Computed values

| formula | space group | system | functional | remark | smallest platinum–platinum separation at maximum stress between atoms that were neighbours at zero strain [Å] | d_max(Pt–Pt) at peak stress over the neighbour pairs of the undeformed lattice [Å] | shortest Pt–Si bond length at peak stress among bonds present in the unstrained crystal [Å] | longest Pt-Si distance at maximum stress among pairs that are neighbours in the undeformed lattice [Å] | smallest silicon–silicon separation at maximum stress between atoms that were neighbours at zero strain [Å] | d_max(Si–Si) at peak stress over the neighbour pairs of the undeformed lattice [Å] |
|---|---|---|---|---|---|---|---|---|---|---|
| platinum silicide | Pnma | structure type MnP, lattice parameters b < a < c, [001] tensile test under uniaxial stress conditions | DFT (r2SCAN) | in r2SCAN the structure is unstable, or nearly so, even before it's strained | 2.79 | 3.21 | 2.45 | 2.71 | 2.88 | 2.88 |